Computed values

crystal, case, functional, remark, Gibbs energy barrier at 80 °C (largest rise from the reactants or any minimum reached first) [kJ/mol], "log10 of the Eyring rate per bond in s⁻¹ (80 °C, 1 mol/L of etchant)"
reaction in which HO2⁻ in water oxidizes the silicon–silicon bond of the Si model cluster Si(SiH3)(OH)2-SiH3, "2 further explicit waters, etchant at 1 mol/L, multistep oxidation", ωB97M-V/SMD//B3LYP-D4, this method missed its lab check; the change with temperature is unreliable, 24.7, 9.2